Calculated properties

With DFT (r2SCAN), we obtain for tetragonal La2GaTe (P4/mmm) a B0 of 53 GPa. Calculations on monoclinic Ga2SSeTe (Cm) with hybrid DFT (HSE06) yield a B0 of 28 GPa. With r²SCAN+D3(BJ), we obtain for LaInSe3 (R3m) a B0 of 32 GPa. Calculations on monoclinic ordered Hg0.5Zn0.5S0.5Se0.5 (P2/m) with PET-OMat-S (machine-learned potential) yield a B0 of 63 GPa. With PET-OMat-S (machine-learned potential), we obtain for Ba4Pd4Li3AuZn4 (R3m) a B0 of 37 GPa. Calculations on monoclinic ordered LaSi0.25Ge0.75 (Cm) with SevenNet-l3i5 (machine-learned potential) yield a B0 of 60 GPa. With DFT-PBEsol, we obtain for Ta2MnFeIr2Al2 (P-4m2) a B0 of 248 GPa. With DFT-PBEsol, we obtain for rhombohedral MgMnRu2 (R-3m) a B0 of 191 GPa. With MACE-MPA-0 (machine-learned potential), we obtain for YTi2Ru3 (P4/mmm) a B0 of 164 GPa. With MACE-MPA-0 (machine-learned potential), we obtain for monoclinic MgBi2O6 (C2/m) a B0 of 90 GPa. With DFT (r2SCAN), we obtain for orthorhombic ordered In0.8Al0.2P0.8Sb0.2 (Imm2) a B0 of 66 GPa. Calculations on rhombohedral Ru4GaGe3 (R3) with SevenNet-l3i5 (machine-learned potential) yield a B0 of 151 GPa. Calculations on CdHg3Zn4Te8 (P3m1) with Stillinger-Weber (force field) yield a B0 of 48 GPa. Calculations on rhombohedral CsCoS2 (R3m) with MACE-MPA-0 (machine-learned potential) yield a B0 of 61 GPa. With optPBE-vdW, we obtain for tetragonal Hg2CdSTe2 (I-4m2) a B0 of 38 GPa. Calculations on MgZn3Se4 (P-43m) with PET-OMAD-S (machine-learned potential) yield a B0 of 57 GPa.